formula	symmetry	method	remark	result
PrPtAl	P-62m	r²SCAN	4f levels left out	computed bandgap energy 0.00 eV
La2Pd4GaGe3	P-4m2	r²SCAN	-	modulus of rigidity 35 GPa; Young's modulus of elasticity 95 GPa
hexagonal BaErAl$_3$SiO$_3$N$_4$	P6$_3$mc	r²SCANh	-	volume per atom 12.4 Å³/atom
triclinic Sr$_4$SnN$_4$	P-1	r²SCAN	-	r2SCAN-calculated ε$_{inf}$ 5.97
orthorhombic Rb$_6$Si$_{10}$O$_{23}$(011) slab	Amm2	r²SCAN	may be polar	specific surface energy 1.24 J/m2
monoclinic BeSnAsP(010) slab	Cc	r²SCAN+rVV10	-	specific surface energy 1.04 J/m2
orthorhombic Hg$_2$CdTe$_2$Se(310) slab	Cmc2$_1$	r²SCAN	-	specific surface energy 0.16 J/m2
LaCr3(BO3)4	R32	r²SCAN+U	without scattering by spins	κ$_L$ along a at room temperature (BTE, r2SCAN+U) 8.96 W/m-K; lattice thermal conductivity along the b axis at room temperature (BTE, r2SCAN+U) 8.96 W/m-K; c-axis lattice thermal conductivity at room temperature from the Boltzmann transport equation with r2SCAN+U 8.18 W/m-K; maximum directional κ$_L$ at room temperature from the r2SCAN+U phonon Boltzmann transport equation 8.96 W/m-K; average κ$_L$ at room temperature without isotope scattering (r2SCAN+U, phonon BTE) 8.75 W/m-K